DFT results

When a neutral native B interstitial (B(i)) in Ba2SrPt7B2 (#12) (36-atom cell, chemical potentials of the pure elements) is calculated with DFT-HSE06 (remark: doubtful: it includes the strain energy of another functional's geometry), the formation energy is 1.13 eV.